Computed values

Task: estimate the HSE06 result for a (010)-oriented surface of CuHgSI in #33 (8.3 Å film).
Answer: electron affinity 3.86 eV

Task: estimate the MACE-MPA-0 (machine-learned potential) result for LaY₄Ag in #123.
Answer: c44 28.10 GPa, Poisson's ratio (Hill) 0.283, vL (polycrystal) 3.533 km/s, polycrystalline shear wave velocity 1.942 km/s and θD from the mean sound velocity 205.8 K

Q: What does TASK give for Li substituting for Cd (Li_Cd) in cadmium orthostannate in #55 (1 in 8)?
A: The total magnetic moment per cell is 1 Bohr magnetons and the maximum spin magnetic moment on a single atom is 0.178 Bohr magnetons.

Q: What does OFR2 give for substitutional Si (Si_Au) in gold (1 in 27)?
A: The density of states within about 0.4 eV of the Fermi energy is 0.321 states/eV per atom.

Q: What does DD-r2SCANH give for Ti₂Pt₂GaSb in #122?
A: The computed widest DOS gap near the Fermi level EF is 1.219 eV and the computed E_LUMO − E_HOMO is 1.219 eV.

Task: estimate the r2SCAN result for the (001) surface of MnAu2Ag6 in C2/m (6.0 Å film).
Answer: maximum spin magnetic moment on a single atom 4.383 Bohr magnetons

Task: estimate the r2SCAN result for Cu substituting for Mn (Cu_Mn) (site 1 of 2) in YScMn₂CSi₂ in #8 (1 in 8).
Answer: lattice constant a 10.45 angstrom, b-axis lattice constant 3.745 angstrom, c-axis lattice parameter 6.750 angstrom, mean dopant–nearest-neighbour distance 1.948 angstrom and relative change in volume per atom 0.023 %

Task: estimate the OFR2 result for Lu₄ZrTi₃O₁₄ in #166 (remark: doubtful: it includes the strain energy of another functional's geometry).
Answer: formation enthalpy -3.46 eV per atom

Q: What does PBEsol give for UCoAl in #189?
A: The density of states within about 0.4 eV of the Fermi energy is 1.584 states/eV per atom, the spin polarization near EF is 36.42 % and the maximum spin magnetic moment on a single atom is 0.968 Bohr magnetons.

Q: What does r2SCAN give for a neutral Zn vacancy (V_Zn) in Ca₄ZnAl in #123 (24-atom cell)?
A: The density of states within about 0.4 eV of the Fermi energy is 0.747 states/eV per atom.

Q: What does LDA give for a neutral Si-on-Sn antisite in SnGeSi in P-3m1 (24-atom cell, from the pure elements) (remark: doubtful: it includes the strain energy of another functional's geometry)?
A: The formation enthalpy is 0.04 eV.

Task: estimate the PBEsol result for Zr₆Ru₂PtSi₆ in #71.
Answer: density of states within about 0.4 eV of the Fermi energy 0.598 states/eV per atom and alloy formation enthalpy from the Immm parent compounds Zr₂RuSi₂ and Zr₂PtSi₂ 4.179 meV per atom

Task: estimate the SCAN+rVV10 result for a (100)-oriented surface of CdHg₂STe₂ in #44 (11.2 Å film).
Answer: computed minimum direct band gap 0.511 eV

Task: estimate the DSH result for a neutral B vacancy (V_B) in LiCa₄B₃N₆ in #229 (28-atom cell).
Answer: total magnetic moment per cell 1 Bohr magnetons

Task: estimate the r2SCAN+rVV10 result for a (010)-oriented surface of Ga₃Al₂P₄Sb in #44 (7.9 Å film).
Answer: specific surface energy 0.95 J m-2

Task: estimate the HSE06 result for Cd substituting for Mg (Cd_Mg) in Mg₂Pd₈Zn in #65 (1 in 6).
Answer: density of states within about 0.4 eV of the Fermi energy 0.527 states/eV per atom